DFT results

Within MACE-MPA-0 (machine-learned potential), BaCaZnSe3 in Cm, monoclinic is found to have a vt (polycrystal) of 1.736 km s⁻¹ and a Debye temperature from elastic wave velocities of 187.2 K.
LaAuSe2 in Pnnm was studied in DFT-PBEsol, where its calculated smallest direct gap equals 1.409 eV.
Within DFT-r2SCAN, Na2BeGeAs2 in P3m1, trigonal is found to have a mean atomic volume of 21.2 Å3/atom.
SrNiCuSi in P6_3mc, hexagonal was studied in MACE-MPA-0 (machine-learned potential), where its elastic constant C44 equals 15.20 GPa, its Poisson's ratio νH in the Hill approximation equals 0.284, its vL (polycrystal) equals 4.600 km s⁻¹, its vt (polycrystal) equals 2.525 km s⁻¹ and its Debye temperature from elastic wave velocities equals 311.8 K.
URuGa5 in P4/mmm, tetragonal was studied in PBEsol+SOC, where its net magnetization equals 0.00 μ_B/atom.
Within DFT-PBEsol, Ba3V2O7 in I4/mmm (no spin) is found to have a mean atomic volume of 13.3 Å3/atom.
Within DFT-r2SCAN, InGaAl6P8 in Cm, monoclinic is found to have a mean atomic volume of 21.1 Å3/atom.
K2MgIBr3 in Immm (at 1.5 GPa) was studied in DFT-PBEsol, where its strong-absorption onset (α = 10 μm⁻¹) equals 4.824 eV, its reflectance (589 nm) equals 10.10 %, its RI at 589 nm equals 1.931, its optical extinction coefficient at a wavelength of 589 nm equals 0.000, its RI at 193 nm equals 2.619 and its optical extinction coefficient at a wavelength of 193 nm equals 0.947.